{"formula": "AlInO3", "sg": "R32, rhombohedral", "xc": "GGA-PBEsol", "remark": "doubtful", "harmonic average of the effective mass of holes over crystal directions [mₑ]": 1.748}
{"formula": "AlGa10SbP12", "sg": "P1, triclinic", "xc": "GGA-PBEsol", "remark": "doubtful: the gap is so narrow that the bands may be inverted", "harmonic average of the effective mass of holes over crystal directions [mₑ]": 0.797}
{"formula": "MgAl2S4 (magnesium thioaluminate)", "sg": "R-3m, rhombohedral", "xc": "PBE+D3(BJ)", "harmonic average of the effective mass of holes over crystal directions [mₑ]": 0.930}
{"formula": "Sn3S2Se4", "sg": "Cm, monoclinic", "xc": "LDA", "harmonic average of the effective mass of holes over crystal directions [mₑ]": 0.563, "arithmetic mean of the Voigt and Reuss shear moduli [GPa]": 22.15, "Young's modulus (Voigt–Reuss–Hill average) [GPa]": 55.79, "Poisson's ratio (Voigt–Reuss–Hill average)": 0.259}
{"formula": "Li6Cl4IBr", "sg": "Cmmm, orthorhombic", "xc": "GGA-PBEsol", "harmonic average of the effective mass of holes over crystal directions [mₑ]": 0.784, "arithmetic mean of the Voigt and Reuss shear moduli [GPa]": 19.35, "Young's modulus (Voigt–Reuss–Hill average) [GPa]": 47.98, "max. Γ phonon freq. (computed cell) [cm^-1]": 392.1, "Poisson's ratio (Voigt–Reuss–Hill average)": 0.239, "aggregate compressional wave velocity V_P [km/s]": 4.440}
{"formula": "PbCsBrCl2", "sg": "Pmn2_1, orthorhombic", "xc": "GGA-PBE", "harmonic average of the effective mass of holes over crystal directions [mₑ]": 1.707}
{"formula": "SnGeSi4O12", "sg": "C2, monoclinic", "xc": "PBE+D3", "harmonic average of the effective mass of holes over crystal directions [mₑ]": 3.001, "alloy formation enthalpy from the C2 parent compounds GeSi2O6 and SnSi2O6 [meV per atom]": 4.171}
{"formula": "HfZrP2Cl2", "sg": "Pm", "case": "sheet, 1 layer", "xc": "GGA-PBE", "remark": "doubtful", "harmonic average of the effective mass of holes over crystal directions [mₑ]": 2.364}
{"formula": "Sn3GeHfSiN8", "sg": "Pm, monoclinic", "xc": "GGA-PBE", "remark": "doubtful", "harmonic average of the effective mass of holes over crystal directions [mₑ]": 1.565}
{"formula": "Sr4Se3S", "sg": "Pm-3m, cubic", "xc": "GGA-PBEsol", "harmonic average of the effective mass of holes over crystal directions [mₑ]": 0.415, "arithmetic mean of the Voigt and Reuss shear moduli [GPa]": 30.45, "Young's modulus (Voigt–Reuss–Hill average) [GPa]": 75.16, "max. Γ phonon freq. (computed cell) [cm^-1]": 165.1, "alloy formation enthalpy from the Fm-3m parent compounds SrSe and SrS [meV per atom]": 10.31, "Poisson's ratio (Voigt–Reuss–Hill average)": 0.234}
{"formula": "Sb4SSe3Te2", "sg": "Cm, monoclinic", "case": "nanosheet, thickness 1 layer", "xc": "r2SCAN+rVV10", "harmonic average of the effective mass of holes over crystal directions [mₑ]": 0.509}
{"formula": "Bi4SSe5", "sg": "C2/m, monoclinic", "xc": "r2SCAN+D4", "harmonic average of the effective mass of holes over crystal directions [mₑ]": 0.149}
{"formula": "MoWS2Se2", "sg": "Cm, monoclinic", "case": "nanosheet, thickness 1 layer", "xc": "PBE+D3(BJ)", "harmonic average of the effective mass of holes over crystal directions [mₑ]": 0.541}
{"formula": "SrBaF4", "sg": "R-3m, rhombohedral", "xc": "LDA", "remark": "doubtful", "harmonic average of the effective mass of holes over crystal directions [mₑ]": 3.985}
{"formula": "CoPAs2Cl2", "sg": "C2, monoclinic", "xc": "rev-vdW-DF2", "remark": "doubtful: the gap is so narrow that the bands may be inverted", "harmonic average of the effective mass of holes over crystal directions [mₑ]": 0.668}
{"formula": "Ga3InSe2S2", "sg": "Pm, monoclinic", "xc": "GGA-PBE", "harmonic average of the effective mass of holes over crystal directions [mₑ]": 0.271}
{"formula": "Hf2TiVO8", "sg": "Cm", "xc": "r²SCAN", "remark": "doubtful", "harmonic average of the effective mass of holes over crystal directions [mₑ]": 6.732}
{"formula": "H4MgCdO4", "sg": "C2/m, monoclinic", "case": "nanosheet, 2 ML", "xc": "PBEsol+D3(BJ)", "remark": "doubtful", "harmonic average of the effective mass of holes over crystal directions [mₑ]": 1.058}
{"formula": "Al6P2As3Sb", "sg": "Cm", "xc": "GGA-PBE", "remark": "doubtful", "harmonic average of the effective mass of holes over crystal directions [mₑ]": 0.285}
{"formula": "In2Sc4AlYN8", "sg": "C2/m, monoclinic", "xc": "GGA-PBEsol", "harmonic average of the effective mass of holes over crystal directions [mₑ]": 0.479, "alloy formation enthalpy from the P2/m parent compounds YSc2InN4 and AlSc2InN4 [meV per atom]": 28.23}
{"formula": "Ca4Cl5F3", "sg": "P-43m, cubic", "xc": "WC", "remark": "doubtful", "harmonic average of the effective mass of holes over crystal directions [mₑ]": 0.996}
{"formula": "MoSeTe", "sg": "R3m, rhombohedral", "xc": "LDA", "harmonic average of the effective mass of holes over crystal directions [mₑ]": 1.072}
{"formula": "Pt3NiTi4Si4", "sg": "P-43m, cubic", "xc": "GGA-PBEsol", "remark": "doubtful", "harmonic average of the effective mass of holes over crystal directions [mₑ]": 0.824}
{"formula": "Hf3Si3N8", "sg": "Imm2, orthorhombic", "xc": "revTPSS", "remark": "doubtful", "harmonic average of the effective mass of holes over crystal directions [mₑ]": 2.026}